DFT results

At the r2SCAN+rVV10//rev-vdW-DF2 level, surface-bound CCCCC on silicon-terminated tetragonal MoSi2(112) (remark: the same calculation in rev-vdW-DF2 missed its lab check; the surface itself rearranges) shows a formation energy (against CH4(g) and H2(g)) of 9.41 eV.